Calculated properties

- Ca<sub>2</sub>Ru<sub>7</sub>O<sub>18</sub> (space group #2): PBEsol+U high-frequency dielectric constant ε<sub>∞</sub> 13.8, ionic dielectric constant 17.6, index of refraction (n) 3.71, n<sub>max</sub> − n<sub>min</sub> 0.309, optical reflectivity at photon energies below E<sub>g</sub> 0.331, electronic part of the polarisability (α<sub>el</sub>) 59.7 Å³ per formula unit
- Fe<sub>3</sub>Si<sub>2</sub>O<sub>8</sub> (space group #14): HSE high-frequency dielectric constant ε<sub>∞</sub> 3.89, index of refraction (n) 1.97, n<sub>max</sub> − n<sub>min</sub> 0.038, optical reflectivity at photon energies below E<sub>g</sub> 0.107, electronic part of the polarisability (α<sub>el</sub>) 16.8 Å³ per formula unit